* CaRuRhC₂ (I-4m2, tetragonal): DFT-r2SCAN N(E) within ~0.4 eV of EF 0.337 states/eV per atom
* VW₅Mo₆ (Immm, orthorhombic), substitutional Re impurity at the Mo site (Re_Mo) (next to 2 V and 6 W), 1-in-12 replacement: DFT-r2SCAN a-axis length 4.446 angstrom, cell parameter along the b axis 6.287 angstrom, unit cell dimension c 13.32 angstrom, mean dopant–neighbour distance over the 8 closest atoms 2.715 angstrom, per-atom volume change ΔV/V0 -0.247 %
* TiCo₃, (0001)-oriented slab, approx. thickness 8 Å, Pt instead of the outermost Ti: PBEsol+SOC (remark: doubtful) net magnetization 0.93 μB per atom
* ordered In₀.₇₅Ga₀.₂₅Se (Pm, monoclinic), two-dimensional (2D) nanosheet, 1-layer: DFT (LDA) (remark: doubtful) EA 4.53 eV
* Pb₂SnS₃ (Pmmn, orthorhombic), (010) facet, film thickness 12.4 Å: DFT-PBEsol E_vac − E_VBM 4.15 eV
* Mg₄Pt₃ (R-3m, rhombohedral), substitutional Ni impurity at the Pt site (Ni_Pt) (14-fold site), 1-in-12 replacement: MS0 N(E) within ~0.4 eV of EF 0.344 states/eV per atom
* Ti₂NiAs (P2₁/m, monoclinic): SG4 N(E) within ~0.2 eV of EF 0.858 states/eV per atom
* CsSrF₃ (Pm-3m, cubic), substitutional Ba impurity at the Sr site (Ba_Sr), 1-in-8 replacement: r2SCAN+D3(BJ) ΔE_sub 0.76 eV
* MoCoP (Pnma), neutral Mo vacancy, 24-atom cell, from the pure elements: DFT (LDA) (remark: doubtful: it includes the strain energy of another functional's geometry) defect formation enthalpy ΔHf 1.37 eV
* CsC2O2 (C2/m), B substituting for C, 1 in 16: r2SCAN+D3(BJ) total spin magnetic moment of the cell 1 Bohr magnetons, largest atomic spin magnetic moment 0.110 Bohr magnetons
* chalcopyrite AgGaS₂ (I-42d, tetragonal), (110) facet, film thickness 8.0 Å: DFT-PBEsol EA 4.21 eV
* Ti2PSb (P63/mmc), Cd substituting for Sb, 12.5% Cd: DFT-r2SCAN a-axis length 3.614 angstrom, unit cell dimension c 12.75 angstrom, mean dopant–neighbour distance over the 6 closest atoms 2.916 angstrom, per-atom volume change ΔV/V0 0.065 %
* Na₄GaI₅ (C2/m, monoclinic): PET-OMat-S (machine-learned potential) VRH shear modulus G 8.24 GPa, Hill Young's modulus EH 21.05 GPa, Voigt-Reuss-Hill Poisson ratio ν_VRH 0.277, longitudinal sound speed in the polycrystalline material 2.676 km s⁻¹, transverse wave speed cT in a polycrystalline solid 1.486 km s⁻¹, Debye temperature from elastic wave velocities 150.1 K
* Sc2Ir5P2 (P4/mmm), neutral Ir vacancy (12-fold site), 36-atom cell: DFT-HSE06 N(E) within ~0.4 eV of EF 0.263 states/eV per atom
* Sr₂AlBiO₆ (I4/m, tetragonal), (100) facet, film thickness 8.3 Å: HISS E_vac − E_VBM 7.15 eV
* Ga₆Al₄P₈SbAs (Pm, monoclinic): DFT-r2SCAN hole eff. mass (directional harmonic avg.) 0.245 m_e, energy of mixing ΔE_mix (reference states: Ga₃Al₂P₄As and Ga₃Al₂P₄Sb, both in space group R3m) 1.099 meV per atom
* Na₂LiTlCl₆ (R3, rhombohedral), substitutional Pb impurity at the Na site (Pb_Na) (site 1 of 2), 1-in-6 replacement: SevenNet-0 (machine-learned potential) ΔE_sub 0.46 eV
* Cu2C2N2TeS (Pm): r2SCAN+SOC hole eff. mass (directional harmonic avg.) 0.493 m_e
* TaW₂MoP₄ (P-6m2, hexagonal): DFT-PBEsol average volume per atom 14.5 Å3/atom
* K2FeGeTe4 (I-42m), neutral Fe vacancy, 32-atom cell, from the pure elements: r2SCAN+rVV10 defect formation enthalpy ΔHf 0.68 eV
* ZrTiSn (I4/mmm, tetragonal), (100) facet, film thickness 4.0 Å: DFT-PBEsol vacuum work function 3.85 eV
* ordered Ge₀.₇₅Si₀.₂₅C (Cm, monoclinic), (010) facet, film thickness 13.0 Å: DFT-r2SCAN EA 4.92 eV
* NaCaClBr₂ (Cmcm, orthorhombic): r2SCAN+D3(BJ) hole eff. mass (directional harmonic avg.) 1.423 m_e
* Mg₅Si₃ (Fmmm, orthorhombic), substitutional As impurity at the Si site (As_Si) (5-fold site), 1-in-12 replacement: DFT (LDA) ΔE_sub -0.82 eV